Calculated properties

BEEF-vdW predicts that the (110) surface plane of Fe7Ga3 [C2/m] (10.5 Å film) has a calculated electronic band gap of 0.00 eV.
r2SCAN+D3(BJ)-ATM gives the (010) surface of MgCdSeTe [Cc] (4.4 Å film) a calculated electronic band gap of 2.96 eV.
HSE06 predicts that ZrAgAl [P-62m] has a calculated electronic band gap of 0.00 eV.
rev-vdW-DF2 predicts that the (100) surface of CaAg2SiSe4 [I222] (14.1 Å film) (remark: doubtful: the cells may differ in a second way, such as a distortion that only some of them made, so their differences needn't come from the stated change) has a calculated electronic band gap of 0.31 eV.
PBEsol predicts that Pd4AuZn5 [P4/mmm] has a calculated electronic band gap of 0.00 eV.
HSE06 predicts that ZnCd3As4O14 [P1] has a calculated electronic band gap of 3.72 eV.
MN12-SX predicts that MgSiPAs [I212121] has a calculated electronic band gap of 1.98 eV.
r2SCAN gives the (100) surface of La2Sc2Sb2P [I4/mmm] (12.0 Å film) a calculated electronic band gap of 0.00 eV.
r2SCAN predicts that the (110) surface plane of Mg2Sc2Cu [I4/mmm] (4.6 Å film) has a calculated electronic band gap of 0.00 eV.
r2SCAN predicts that the (11-20) surface plane of LuBiO3 [R3c] (11.8 Å film) has a calculated electronic band gap of 2.85 eV.
PBEsol gives Zn2Cd2STe3 [Cmm2] a calculated electronic band gap of 0.61 eV.
HSE06 gives the (110) surface of YScN2 [I41/amd] (16.6 Å film) a calculated electronic band gap of 1.35 eV.
r2SCAN+D3(BJ) gives Ta5WRu4 [P4/mmm] a calculated electronic band gap of 0.00 eV.
HSE06 predicts that HgMg2Se2Te [P3m1] has a calculated electronic band gap of 1.17 eV.
HSE12s gives HfPd2Au [P4/mmm] a calculated electronic band gap of 0.00 eV.
PBEsol gives MgLa2P2 [P4/mbm] a calculated electronic band gap of 0.00 eV.
LDA gives a sheet of HfTiS2Se2 [Pm] (2 layers) a calculated electronic band gap of 0.00 eV.
HSE06 predicts that the (110) surface plane of Ra2LaOsO6 [Fm-3m] (6.1 Å film) (remark: not the ground state) has a calculated electronic band gap of 1.27 eV.
HSE06 gives K2CuNbSe4 [Fddd] a calculated electronic band gap of 2.53 eV.
HSE06 gives the (11-20) surface plane of CsAgTeCl6 [P312] (3.5 Å film) (remark: doubtful: a missing or small moment may come from starting with too little spin, or none) a calculated electronic band gap of 0.53 eV.
mBEEF gives Sn2TiSe6 [P-31m] a calculated electronic band gap of 0.00 eV.
vdW-DF-cx gives the (11-20) surface plane of Zr2ZnN [R-3m] (9.8 Å film) a calculated electronic band gap of 0.00 eV.
PBEsol+U+SOC gives EuNiSi2 [Cmcm] (remark: not the ground state) a calculated electronic band gap of 0.00 eV.
TM predicts that Cd2Hg2ZnSe5 [Cm] has a calculated electronic band gap of 0.17 eV.